According to DFT-LDA, C4 Si1 Sn7 (P3m1, trigonal) (remark: doubtful: it includes the strain energy of another functional's geometry) has a formation energy of 0.7 eV/atom.

According to r2SCAN meta-GGA, Dy2 Pt3 Re1 Si4 (P-4m2, tetragonal) has a formation energy of -1.0 eV/atom.